Simulation summary

AlCu (R-3m) by GGA-PBEsol -> intrinsic resistivity at 300 K 5.5 micro-ohm cm [experiment: AlCu (C2/m): resistivity = 11.4 μΩ cm]
ordered Ta0.4Nb0.6 (R-3m), on the lattice of Ta2Mo3 by GGA-PBEsol -> intrinsic resistivity at 300 K 14.4 micro-ohm cm